DFT results

* wurtzite AlN in P6_3mc, Mo_{Al}, charge +1, spin 1, about C3v symmetry, nucleus: Mo with 4 N at 1.96 to 2.06 Å, part of the defect and with the most spin: DD-PBE0 on HSE06 geometries (remark: not checked against measurements) ⁹⁵Mo quadrupolar coupling constant CQ 0.02 MHz